GeTe (space group Cmcm) / DFT-HSE06 / computed least direct gap 0.82 eV / computed band gap with spin-orbit coupling 0.42 eV / computed least direct gap with spin-orbit coupling 0.76 eV [observed: GeTe (R3m): optical gap 0.8 eV (crystalline, approximate absorption edge, probably Burstein-shifted above the true gap)]
C14H12BrN5O2 (space group P-1) / r²SCAN+rVV10 / computed least direct gap 2.30 eV
BaSr<sub>2</sub>Si<sub>3</sub>O<sub>9</sub> (space group P-1, triclinic) / DFT-r2SCAN / computed least direct gap 5.23 eV
Sr<sub>2</sub>Pd(OH)<sub>8</sub> (space group P2<sub>1</sub>/c, monoclinic) / DFT-HSE06 / computed least direct gap 4.10 eV / computed band gap with spin-orbit coupling 4.04 eV